Q: What does PBEsol give for SrGa2S4 (Cccm)?
A: The E_form is -1.20 eV atom⁻¹.

Q: What does PET-MAD-S 1.6 (machine-learned potential) give for cubic Al5AgTe8 (F-43m)?
A: The E_form is -0.46 eV atom⁻¹.

Q: What does PET-OMat-S (machine-learned potential) give for orthorhombic AlTlPAs (Pmn2_1)?
A: The E_form is -0.16 eV atom⁻¹.

Task: estimate the r2SCAN result for CoSnF6 (Fm-3m).
Answer: E_form -2.46 eV atom⁻¹

Q: What does PBEsol give for monoclinic HfSi3O8 (P2/m)?
A: The E_form is -2.90 eV atom⁻¹.

Task: estimate the PBEsol result for rhombohedral ordered Rb0.5Li0.5Cl0.5Br0.5 (R3m).
Answer: E_form -1.77 eV atom⁻¹

Q: What does PBEsol give for monoclinic CoCdPt2O4 (P2/m)?
A: The E_form is -0.67 eV atom⁻¹.

Task: estimate the PBEsol result for trigonal ordered Si0.125Ge0.875 (P3m1).
Answer: E_form 0.01 eV atom⁻¹

Q: What does RPBE give for monoclinic RuPd4PtSi3 (Pm)?
A: The E_form is -0.54 eV atom⁻¹.

Task: estimate the PET-OMat-S (machine-learned potential) result for a 2D slab of CrCoS2I2.
Answer: E_form -0.46 eV atom⁻¹

Task: estimate the PET-OMat-S (machine-learned potential) result for chalcopyrite MgSiAs2.
Answer: E_form -0.30 eV atom⁻¹

When Fe2Sr2O5 (Ima2) is measured, the formation enthalpy is -509.6 kcal/mol (298 K).
Q: What does PBEsol give for tetragonal Fe2Sr2O5 (P4/mmm) (FM ordering) (remark: doubtful: it includes the strain energy of another functional's geometry)?
A: The E_form is -2.07 eV atom⁻¹.

Task: estimate the optB86b-vdW result for tetragonal Ru2ScKO6 (I-42m) (remark: doubtful: it includes the strain energy of another functional's geometry).
Answer: E_form -1.78 eV atom⁻¹

Task: estimate the PBE result for Ta5MoC3N3 (Imm2) (remark: doubtful: it includes the strain energy of another functional's geometry).
Answer: E_form -0.77 eV atom⁻¹

Q: What does optB88-vdW give for trigonal ZrSSe (P3m1)?
A: The E_form is -1.62 eV atom⁻¹.

Q: What does r2SCAN give for orthorhombic ordered Zr0.5Ti0.5TaSi2 (Pmm2)?
A: The E_form is -0.38 eV atom⁻¹.